First-principles data

According to PBEsol, the Se_O defect (site 2 of 5) in WY3O7 (C222_1) (1-in-28 replacement) has a ΔE_sub of 5.4 eV.
According to PBEsol, Y substituting for Ba in BaZrO3 (I4/mcm) (1 in 8) has a ΔE_sub of 1.3 eV.
At the r2SCAN level, the Sb_Te defect in MgTe2 (Pnnm) (1-in-32 replacement) shows a ΔE_sub of 1.3 eV.
At the AM05 level, the Lu_Ba defect (9-fold site) in V5Ba5O14 (P-3m1) (1-in-5 replacement) (remark: doubtful: it includes the strain energy of another functional's geometry) shows a ΔE_sub of 1.3 eV.
At the vdW-DF2 level, the Ag_Zn defect (site 3 of 3) in Zn11Sr (I4_1/amd) (1-in-22 replacement) (remark: doubtful: it includes the strain energy of another functional's geometry) shows a ΔE_sub of 0.0 eV.
At the r2SCAN level, Ba substituting for W in WAl5 (P6322) (1 in 8) shows a ΔE_sub of 6.3 eV.
According to PET-OMat-S (machine-learned potential), the Rh_Pt defect in Al3CuNi3Pt (P4mm) (1-in-4 replacement) has a ΔE_sub of 0.1 eV.
At the optB88-vdW level, the I_Se defect (site 5 of 6) in W3TaS2Se6 (Pm) (1-in-12 replacement) (remark: doubtful: it includes the strain energy of another functional's geometry) shows a ΔE_sub of 1.5 eV.
According to MACE-MPA-0 (machine-learned potential), the Ge_Ag defect (site 2 of 2) in Ag3PSe4 (Pmn2_1) (1-in-12 replacement) has a ΔE_sub of 0.4 eV.
At the r2SCAN+SOC level, the Zn_Ir defect in A15 IrV3 (1-in-8 replacement) (remark: doubtful: it includes the strain energy of another functional's geometry) shows a ΔE_sub of 2.3 eV.
According to WC, the As_Se defect in Sn3SeTe2 (P-3m1) (1-in-4 replacement) (remark: doubtful: it includes the strain energy of another functional's geometry) has a ΔE_sub of 0.8 eV.
At the r2SCAN+rVV10 level, the Cu_Ni defect (next to 8 Ni and 5 Si) in Ni3IrSi2 (Pmc2_1) (1-in-12 replacement) (remark: doubtful: it includes the strain energy of another functional's geometry) shows a ΔE_sub of 0.6 eV.
According to r2SCAN, the As_Te defect (site 1 of 2) in Ge6S3SeTe2 (P1) (1-in-4 replacement) (remark: doubtful: it includes the strain energy of another functional's geometry) has a ΔE_sub of 0.4 eV.
According to r2SCAN, the N_O defect in cubic antiperovskite SnBa3O (1-in-8 replacement) (remark: doubtful) has a ΔE_sub of 4.1 eV.
According to rVV10, Br substituting for Se (site 5 of 5) in Hf2TiSSe5 (Cm) (1 in 15) has a ΔE_sub of -0.7 eV.
At the PET-MAD-S 1.6 (machine-learned potential) level, Be substituting for Al (site 1 of 3) in Ga5Al3As7Sb (Pm) (1 in 6) shows a ΔE_sub of 0.8 eV.
At the LDA level, the Bi_Hf defect in Ni2HfSi2 (I4/mmm) (1-in-5 replacement) (remark: doubtful: it includes the strain energy of another functional's geometry) shows a ΔE_sub of 4.3 eV.
At the SCAN+rVV10 level, the Pb_Ta defect in gamma′-Co3Ta (1-in-8 replacement) (remark: doubtful: it includes the strain energy of another functional's geometry) shows a ΔE_sub of 3.4 eV.
At the HSE06 level, the Ag_Pb defect (site 1 of 3) in Sn2Pb3MgS6 (P3m1) (1-in-9 replacement) (remark: doubtful: it includes the strain energy of another functional's geometry) shows a ΔE_sub of 1.1 eV.
According to HSE06, the Cr_Ti defect in C15 Co2Ti (Fd-3m) (1-in-8 replacement) has a ΔE_sub of -11.2 eV.
At the r2SCAN level, the I_Te defect in Y2TeS (R3m) (1-in-13 replacement) shows a ΔE_sub of 1.3 eV.
At the PBEsol level, Hg substituting for Zn (site 1 of 2) in Sr2Zn2As3 (C2/m) (1 in 12) shows a ΔE_sub of 0.5 eV.
According to LDA, Ir substituting for Cu (site 2 of 2) in Cu2ZnGeTe4 (I-4) (1 in 8) (remark: doubtful: it includes the strain energy of another functional's geometry) has a ΔE_sub of 1.4 eV.
According to PET-OMAD-S (machine-learned potential), the Se_Te defect (site 4 of 4) in Zn3HgTe4 (P1) (1-in-16 replacement) has a ΔE_sub of -0.3 eV.